| Formula | Functional | Remark | Formation energy relative to CH4(g), H2O(g) and H2(g) [eV] |
|---|---|---|---|
| Mo(110) with adsorbed CH3C(O)2CHC(CH2)O | rev-vdW-DF2 | this method missed its lab check | 1.90 |